Computed values

crystal  symmetry  system  functional  result
hexagonal scandium silicide ScSi2  P6/mmm  -  DFT-LDA  formation energy from the elements -0.5 eV atom⁻¹
NbPtMo2S8  P-6m2  -  r2SCAN+D3(BJ)  lowest ω_opt(Γ) (< 0 if imaginary) 17.58 1/cm
rhombohedral indium aluminum nitride In4Al3N7  R3m  -  PET-MAD-S 1.6 (machine-learned potential)  lowest ω_opt(Γ) (< 0 if imaginary) 48.29 1/cm
tetragonal magnesium rhodium nickel carbide MgRhNi2C  P4/mmm  constrained to the MgCoNi2C lattice  SCAN  total magnetic moment per atom 0.0 μB/atom
tetragonal Mo2TiCN2  I4mm  -  r2SCAN+SOC  formation energy from the elements -0.7 eV atom⁻¹
orthorhombic cobalt carbide Co2C  Pnnm  +2.4% uniaxial strain parallel to [100]  MACE-MPA-0 (machine-learned potential)  lowest ω_opt(Γ) (< 0 if imaginary) 85.06 1/cm
orthorhombic RhGeO4  Cmmm  -1% uniaxial strain parallel to [010]  MACE-MPA-0 (machine-learned potential)  lowest ω_opt(Γ) (< 0 if imaginary) 72.01 1/cm
Cr3Si-type PtTa3  -  -  r²SCAN  highest zone-center phonon frequency of the computed cell 247.7 1/cm; isotropic Poisson ratio (VRH) 0.301; longitudinal sound velocity vl (polycrystalline) 4.660 km/s; polycrystalline transverse sound velocity 2.485 km/s; Debye temperature from elastic constants 320.1 K